formula; system; functional; remark; maximum C-Fe-P angle [degrees]
gaseous Fe(CO)4(PF3)⁻; doublet, anion of: tetracarbonyl(trifluorophosphine)iron; ωB97X-D3(BJ); the ion is at best metastable; 120